First-principles data

zinc blende GaAs, S<sub>As</sub>–H<sub>i</sub> center, charge 0, C3v symmetry, local vibrational mode: the 3rd highest of 4, 2-fold degenerate / DFT-r2SCAN (remark: may lie within the host's longitudinal optical band) / proportion of the vibrational mode's kinetic energy localised on the sulfur of the defect 0.46 / kinetic energy fraction of the mode localized on a Ga neighbor at 1.61 Å from the defect H 0.09 / fraction of the mode's kinetic energy on a nearby As atom (largest contribution among 3 such atoms) 0.05 / fraction of the mode's kinetic energy on a nearby As atom (2nd largest contribution among 3 such atoms) 0.05 / squared amplitude of the normalized mass-weighted eigenvector on a nearby As atom (3rd largest value among 3 such atoms) 0.04 / maximum kinetic energy distribution (KED) fraction among the 3 gallium atoms 2.39 Å from the defect's sulfur 0.04